DFT results

Calculations on O-site H (H_O) in an amorphous InGaZnO₄ model cooled at 3 K/ps (mean over sites) with HSE06 hybrid DFT (remark: a learned potential made the glass; not checked against measurements; the RPA puts such levels lower in energy; leaves out sites that trap nothing, so probably too deep for the whole film; some of its traps are shallow in r2SCAN, and may ionise in a larger cell) yield a trap depth Ec − Et (-1/+1) of -0.74 eV and a depth of the ε(+1/-1) transition level below the CBM, after any downhill hop at each charge of -0.85 eV.